Calculated properties

Calculations on the splitting of surface-bound CH2NH2 into surface-bound CH2NH and one hydrogen adatom on the silicon/titanium-terminated (131) face of C54 TiSi2 (a-axis shortest, c-axis longest) with RPBE//rev-vdW-DF2 (remark: not checked against measurements) yield a reaction energy (each species adsorbed separately) of 0.06 eV.
Calculations on an interstitial Cu impurity in hydrogenated silicon carbonitride dielectric (amorphous SiCN:H, [H] = 39 at.%) (charge 0, mean over cells) with r²SCAN (remark: the glass is a bond-switching model) yield a Bader charge of Cu (at the start of migration) of 0.36 e, a net spin moment (at the start of migration) of 1 μB, a distance from Cu to its nearest atom (at the start of migration) of 1.78 Å and a strain energy of the glass (at the start of migration) of 3.28 eV.
Calculations on the reaction 1/2 H2(g) → H(surface) on Ni(100) slab, initially bare, with H surface coverage of 12.5 atoms per square nanometre (0.96 nm² cell) with r²SCAN+rVV10 (remark: this method missed its lab check) yield a mean reaction energy (from zero up to this coverage) of -0.61 eV and a mean reaction energy (from 8.3 per nm² up to this coverage) of -0.61 eV.
With rev-vdW-DF2, we obtain for Cp adsorbed on Si-terminated MnP-type RhSi(011) (axes b < a < c) a shortest bond from adsorbate C to surface Si of 2.00 Å and a longest C-C bond length within the adsorbate of 1.49 Å.
With PBE0-D3(BJ), we obtain for the gas-phase reaction ZrCl3(hfac) → ZrCl3 + hfac (hfac: hexafluoroacetylacetonato) a shortest Zr-O distance to the leaving ligand in the reactant of 2.099 Å, a longest Zr-O distance to the leaving ligand in the reactant of 2.186 Å, a total Wiberg-Mayer bond order to the leaving ligand of 0.96, a Bader charge on the leaving ligand in the reactant of -0.69 e and an electronic dissociation energy to unrelaxed fragments of 576 kJ/mol.
Calculations on aqueous H2O2 oxidation, with NH3 participating, of the Ge–Si bond in a cluster mimicking SiGe (Ge(SiH3)(OH)2-SiH3) (3 further explicit waters, etchant at 1 mol/L, its parts already together, multistep oxidation) with ωB97M-V/SMD//B3LYP-D4 (remark: this method missed its lab check) yield a Gibbs energy of the reactant complex relative to the separated reactants (25 °C) of 20.0 kJ/mol, a Gibbs energy of the first transition state relative to the separated reactants (Si-O forms and H transfer, 25 °C) of 39.6 kJ/mol, a Gibbs energy of the first intermediate relative to the separated reactants (with the bond whole, 25 °C) of 23.3 kJ/mol, a Gibbs energy of the second transition state relative to the separated reactants (Ge-Si breaks, 25 °C) of 46.2 kJ/mol, a Gibbs energy of the second intermediate relative to the separated reactants (with the bond broken and nothing in its place, 25 °C) of 15.7 kJ/mol and a Gibbs energy of the third transition state relative to the separated reactants (Ge-O forms, Si-O forms and O-O breaks, 25 °C) of 65.2 kJ/mol.
Calculations on the reaction CH3CCH2* → CH2CCH2* + H* on Ni-terminated δ-Ni2Si(100) (axes b < a < c) with r²SCAN+rVV10//rev-vdW-DF2 (remark: not checked against measurements) yield a reaction energy (each species adsorbed separately) of 0.37 eV.
With r²SCAN + Boltzmann transport with a constant mean free path, we obtain for intermetallic CuBi (space group Pmma) (r2SCAN structure, axes b < a < c) (remark: this method missed its lab check; without dispersion, so weakly bound layers or chains may lie too far apart; the bands' parts of the mean Hall coefficient nearly cancel, so unequal scattering could change even its sign; so anisotropic that a polycrystal's value can lie far from the mean) an apparent carrier density from the size of the mean Hall coefficient at 295 K of 8.21 ×10²² cm⁻³ and a Hall mobility at 295 K per nm of mean free path of 0.390 cm²/(V s).
With r²SCAN on r²SCAN+rVV10 geometries, we obtain for an O atom (bonded to 3 Ir of the surface) of adsorbed atomic O on Ir(111), with a quarter layer of O in fcc hollows (2×2) (coverage 0.98 per nm²) a Bader charge of O (ground state) of -0.74 e, a Bader charge of O (with the core hole, counting its charge) of -0.60 e and an adsorbate's gain of Bader electrons with the core hole (which overstates the charge transfer) of 0.86.
Calculations on HF-induced splitting of SiH(OH)2-GeH3 (SiGe model cluster) at its Si–Ge bond under aqueous conditions (3 further explicit waters, etchant at 1 mol/L, associative path) with DLPNO-CCSD(T)/CBS//B3LYP-D4 plus ωB97M-V/SMD solvation (remark: this method missed its lab check; in ωB97M-V/SMD it lies below a neighboring minimum, so is no barrier from that side) yield a Gibbs energy of the third transition state relative to the separated reactants (H transfer, 25 °C) of 33.5 kJ/mol.
With r²SCAN, we obtain for cleavage through a sheet of Sb on Al sites in the (111) plane of Al (space group Fm-3m) (3.63 Sb per nm² or 1 per 4 primitive cells of the plane, neutral cell, cut between atomic planes 2.30 Å apart, with Sb on the relaxed surface after cleaving) a work function (of the face with Sb) of 4.41 eV.
With HSE, we obtain for wurtzite Al0.75Sc0.25N with Ca on 4.17% of the cation sites and O on 4.17% of the anion sites (stress-free, one quasi-random Al34Sc12Ca2N46O2 cell) a static permittivity perpendicular to c (at fixed strain) of 8.98 and a static permittivity along c (at fixed strain) of 12.33.
Calculations on an O atom (bonded to 2 In, 1 Ga and 1 Zn; 3.06 Å from the defect) at an O vacancy holding one H (charge +1; as H on metal; the missing O was bonded to 2 In and 2 Zn; nearest metals In at 2.0 Å, Zn at 2.2 Å, In at 2.2 Å, Zn at 2.3 Å and Ga at 3.4 Å) in low-density amorphous structure of InGaZnO4 at 5.24 grams per cubic centimetre with r²SCAN (remark: such values missed their lab check; a learned potential made the glass) yield a quadrupole coupling C_Q of ¹⁷O of -2.57 MHz and a field-gradient asymmetry η of 0.84.
With TASK, we obtain for the C-on-Si substitutional center near the interface of SiO2 with the polar basal planes of 4H-SiC (3.2 Å into the 4H-SiC from interface 1, the Si face, (0001), of 4H-SiC against SiO2, at a site bonded to 4 C) (remark: one site in one model; one charge is only metastable; the same calculation in HSE06 missed its lab check) a transition level above valence band of 4H-SiC (+1/0) of -0.44 eV.
With r²SCAN + T-matrix and Boltzmann transport, we obtain for W on Ge's site in zinc-blende GeSi (space group F-43m) (ordered model, neutral, 2 unpaired electrons, 1e20 defects/cm³) (remark: this method missed its lab check; leaves out scattering by the defect's spin or reorientation; the real, disordered material conducts heat much less well) a reduction of the lattice thermal conductivity at 300 K of 68 % and an added thermal resistivity at 300 K of 17 m K/kW.
Calculations on an O atom (neighbours Zn at 1.92 Å (which has 4 O), Ga at 1.95 Å (5 O), In at 2.19 Å (5 O), In at 2.22 Å (6 O)) in amorphous In-Ga-Zn oxide (In:Ga:Zn = 1:2:1) (defect-free, quenched sample 3, 1 eV broadening, energy scale calibrated to ZnO's measured peak) with r²SCAN with a full core hole (remark: such values missed their lab check; a learned potential made the glass) yield an onset of the O K-edge absorption (where the cross-section reaches 0.25 Mb) of 531.93 eV, a centroid of the O K-edge absorption (over 528 to 548 eV) of 539.06 eV, a peak energy of the O K-edge absorption (1st of 2 peaks) of 533.9 eV and a peak energy of the O K-edge absorption (2nd of 2 peaks) of 541.0 eV.